formula & space group & case & functional & remark & magnesium-25 hyperfine interaction along the principal axis of weakest coupling [MHz] & principal value of A(²⁵Mg) with the second-largest magnitude [MHz] & largest-magnitude ²⁵Mg A-tensor eigenvalue [MHz] \\
\hline
MgO & Fm-3m & Au on Mg's site, charge +2, spin 1/2, about D4h symmetry, nucleus: Mg with 6 O at 2.05 to 2.18 Å, 3.04 Å from the atom with the most spin, mean of 8 alike & HSE06 hybrid DFT & the isotropic part lacks core polarization & 0.54 & 0.77 & 0.88 \\